Computed values

formula; system; functional; remark; (+4/+3) charge transition level above the VBM of monoclinic HfO₂ [eV]
V_O–2H complex near the interface of m-HfO₂(001) on a-SiO₂; located in the monoclinic-phase HfO₂, 1.5 Å off interface #1; TASK; "one site in one model; a metastable level in HSE06; the passivant doesn't stay bonded at the defect; includes a wider rearrangement of the stack; its depth differs with its charge; the same calculation in HSE06 missed its lab check"; 2.98